{"formula": "Ca2W3O8", "sg": "Cm", "xc": "AMSET without the carriers' screening of phonons (r2SCAN's bands fitted to HSE06's, with spin-orbit coupling)", "mobility of electrons at 600 K by AMSET [cm²/(V s)]": 1, "peak power factor with electrons at 600 K by AMSET [μW/(cm K²)]": 3.0, "Seebeck coefficient with 10¹⁹ electrons per cm³ at 600 K by AMSET [μV/K]": -560, "peak figure of merit with electrons at 600 K for an assumed lattice": 0.17, "mobility of electrons at 600 K by AMSET along the second-best axis [cm²/(V s)]": 0.0, "rate at which polar phonons scatter electrons in the pure crystal at 600 K [per ps]": 334.0}
{"formula": "MgCdSi2P4", "sg": "I-4, #82", "xc": "AMSET without the carriers' screening of phonons (r2SCAN's bands fitted to HSE06's, with spin-orbit coupling)", "mobility of electrons at 600 K by AMSET [cm²/(V s)]": 95, "peak power factor with electrons at 600 K by AMSET [μW/(cm K²)]": 21.7, "Seebeck coefficient with 10¹⁹ electrons per cm³ at 600 K by AMSET [μV/K]": -274, "peak figure of merit with electrons at 600 K for an assumed lattice": 0.46, "mobility of electrons at 600 K by AMSET along the second-best axis [cm²/(V s)]": 106, "rate at which polar phonons scatter electrons in the pure crystal at 600 K [per ps]": 43.9}